Calculated properties

HSE06 on r2SCAN geometries predicts that Ge:V (Fd-3m, [V] = 6.8×10²⁰ cm⁻³, 1.56% of Ge sites) (periodically repeated neutral dopants, lattice constants fixed at the undoped r2SCAN values, no SOC, L-point conduction band edge) (remark: not checked against measurements; unreliable, as the coarse k-mesh may polarize the carriers falsely) has a VBM exchange splitting ΔE_ex (minority − majority) of 0.195 eV and a difference in conduction band edge energy between spin channels (minority minus majority) of 0.011 eV.